| Crystal | Case | Theory | Remark | Result |
|---|---|---|---|---|
| amorphous InGaZnO4 (cooled at 270 K/ps) | O atom (bonded to 1 In and 3 Zn at 1.93 to 2.09 Å), defect-free, quenched sample 7 | HSE06 on r²SCAN geometries | such values missed their lab check; a learned potential made the glass | C_Q(¹⁷O) 2.88 MHz |
| AlMe2Cl adsorbed on α-cristobalite SiO2(101) with 4.9 Si-H per nm² | not dissociated, surface concentration 0.61E14 cm-2 | r²SCAN+rVV10 | - | shortest bond from adsorbate Al to surface O 2.12 Å; maximum change in Al–Cl bond length upon adsorption 0.038 Å; maximum change in Al–C bond length upon adsorption 0.019 Å |